DFT results

Formula; Space group; System; Functional; Electron effective mass m* [m₀]
orthorhombic Hf3ZrO8; Amm2, no. 38; -0.75% (001) biaxial strain; DFT (PBE); 0.97